DFT results

1. NbNi9Sb2 in P4/mmm: r2SCAN field gradient Vzz (Nb) 2.65 ×10²¹ V/m², field gradient's asymmetry (Nb) 0.00, quadrupole coupling size (Nb) 20.5 MHz, highest NQR line (Nb) 3.42 MHz, field gradient Vzz (Sb) 2.54 ×10²¹ V/m², field gradient's asymmetry (Sb) 0.00